First-principles data

Nb2Fe3Al [P63/mmc] by phonons alone in PBEsol, with the spins held in order, at 300 K -> phonon-limited electron mean free path at 300 K 1.7 nm, resistivity due to electron-phonon scattering at 300 K 189.42 μΩ cm
FeNi15Zn4 [P4/mmm] by phonons alone in PBEsol, with the spins held in order, at 300 K -> phonon-limited electron mean free path at 300 K 26.4 nm, resistivity due to electron-phonon scattering at 300 K 7.14 μΩ cm